{"compound": "HfSnS2Se2", "space_group": "P2/m", "system": "+0.5% biaxial strain parallel to (100)", "method": "PBE+D3(BJ)", "total DOS at the Fermi energy [states/eV per atom]": 0.141, "strain energy [meV/atom]": 0.471, "mean in-plane stress (negative in compression) [GPa]": 0.611}
{"compound": "PbSn9", "space_group": "C2", "system": "at 4 GPa", "method": "PBE+D3(BJ)", "total DOS at the Fermi energy [states/eV per atom]": 0.410}